DFT results

PBEsol run on Mg₆AgZn (I4/mmm) finished: average volume per atom = 20.1 Å^3/atom
HSE06 run on Cu₃O (P3̄1m) finished: average volume per atom = 11.0 Å^3/atom